DFT results

We ran r²SCAN+D3(BJ) on zirconium tritelluride [P21/m] and found that its mean distance from the Te site to its first shell of neighbours is 2.993 Å.